1. dissociation step *Ru(C2H5)(CO) → *Ru(CO) + *C2H5 on the (10-15) facet of Ru: optB88-vdW//rev-vdW-DF2 (remark: the same calculation in rev-vdW-DF2 missed its lab check) activation energy (Ea) relative to the adsorbed reactant state 0.25 eV
2. the reaction Ta(N(CH3)2)(NH)* → Ta(NH)* + N(CH3)2* on N-terminated ε-TaN(10-11): optB88-vdW//rev-vdW-DF2 (remark: the same calculation in rev-vdW-DF2 missed its lab check) activation energy (Ea) relative to the adsorbed reactant state 0.77 eV
3. conversion of the ring species cyclo[C(CH2CH3)(SiCl3)CHCHCHCH]* to cyclo[C(CH2CH3)(SiCl2)CHCHCHCH]* with release of Cl* onto Ni/Si-terminated NiSi(111): rev-vdW-DF2 (remark: this method missed its lab check) activation energy (Ea) relative to the adsorbed reactant state 1.28 eV, apparent activation barrier, referenced to the gas-phase reactant -0.50 eV
4. the reaction Al(CH3)F* → Al(CH3)* + F* on Al-terminated Al3Ta(110): rev-vdW-DF2 (remark: this method missed its lab check; the top lies below the separated reactants or products) activation energy (Ea) relative to the adsorbed reactant state 0.57 eV
5. bond scission of adsorbed CH3CH that gives CH3C* and H* on copper (111): RPBE//rev-vdW-DF2 activation energy (Ea) relative to the adsorbed reactant state 0.79 eV
6. the reaction CH2C* → CHC* + H* on Al-terminated θ-CuAl2(001): optB88-vdW//rev-vdW-DF2 (remark: the same calculation in rev-vdW-DF2 missed its lab check) activation energy (Ea) relative to the adsorbed reactant state 1.36 eV
7. elementary step Al(CH3CH(CH2)CH3)Cl* → CH3CH(CH2)CH3* + AlCl* over IrAl(110) (Al/Ir-terminated): r2SCAN+rVV10//rev-vdW-DF2 (remark: the same calculation in rev-vdW-DF2 missed its lab check) activation energy (Ea) relative to the adsorbed reactant state 0.42 eV
8. the reaction Ir(C2H4)2(acac)* → Ir(CH3C(O)CC(CH3)O)(C2H4)2* + H* on Ir(111), acac: acetylacetonate: RPBE//rev-vdW-DF2 (remark: it probably has a faster way to split; the reactant is unbound in this method, so this means little) activation energy (Ea) relative to the adsorbed reactant state 0.61 eV